First-principles data

Ti₂NiAu(110) in P4mm, tetragonal, 11.1 Å film
functional: hybrid DFT (HSE06)
E_vac − E_F: 4.40 eV

RuIrNi₂Al₄(11-20) in R-3m, rhombohedral, 8.3 Å film
functional: hybrid DFT (HSE06)
E_vac − E_F: 4.98 eV